Simulation summary

Within PBE, LuGaAl2S6 [R3] is found to have a density of 4.173 g/cm^3, an average nearest-neighbor distance of 2.433 angstrom, a lattice parameter along the a axis of 6.312 angstrom, a length of lattice vector c of 16.99 angstrom and a mean Lu-site bond distance (CN = 6) of 2.654 angstrom.